Calculations on ZrTi6N7 (space group I4/mmm) with optB88-vdW (remark: doubtful: it includes the strain energy of another functional's geometry) yield a ΔE_f of -1.97 eV atom⁻¹. Calculations on Zr2TeSe (space group Amm2) with DFT-HSE06 yield a ΔE_f of -1.20 eV atom⁻¹. Calculations on a 2D slab of GeS (space group P63mc) (1 layer) with DFT (LDA) yield a cleavage energy of 0.35 J/m2. Calculations on a neutral N vacancy (site 2 of 6) in Cr3HfTi2N6 (space group P3m1) (48-atom cell, from the pure elements) with SevenNet-l3i5 (machine-learned potential) yield an E_form of 2.29 eV. With DFT-PBEsol, we obtain for the (10-10) facet of Pd2Sn (space group P-62m) (19.2 Å film) a surface energy σ of 1.47 J/m2. Calculations on Cs4ZnCdSb2H2 (space group Pm) with DFT (LDA) (remark: doubtful) yield an effective mass of electrons of 0.49 m_e. Calculations on the neutral barium self-interstitial in Ba3Fe2O5Te (space group P4/mmm) (33-atom cell) with DFT-PBEsol (remark: not the ground state) yield an average DOS within approximately ±0.4 eV of the Fermi level of 0.370 states/eV per atom, a spin polarization around the Fermi energy of -58.57 %, a total magnetic moment per cell of 21.91 μB and a largest local magnetic moment (spin contribution) of 3.343 μB. Calculations on Al4GaP2As3 (space group Cm) with PET-OMAD-S+D3(BJ) (machine-learned potential) yield a Hill shear modulus of 38.76 GPa, a VRH-averaged elastic modulus E of 99.72 GPa, a largest normal-mode wavenumber at the simulation cell's Brillouin-zone center of 437.5 cm-1, a mixing energy relative to Al5P2As3 and Ga5P2As3 in the Imm2 structure of 0.64 meV/atom, a Poisson's ratio (Hill) of 0.286 and a Vickers hardness H_V from an empirical formula of 5.852 GPa.